Calculated properties

compound; space group; theory; remark; energy of mixing from LiFe6Ge4 and LiFe6Si4 in the R-3m structure [meV/atom]
LiFe6SiGe3; R3m; PW91; doubtful: it includes the strain energy of another functional's geometry; -0.661